Simulation summary

rhombohedral As1 Ga1 Ge1 La1 O2 Y1 Zn1 [R3m]
functional: r2SCAN meta-GGA
average volume per atom: 18.7 Å³/atom

Cs6Ni3Sb2P4 [Cmcm]
functional: r2SCAN meta-GGA
shear modulus G: 9 GPa
Young's modulus: 24 GPa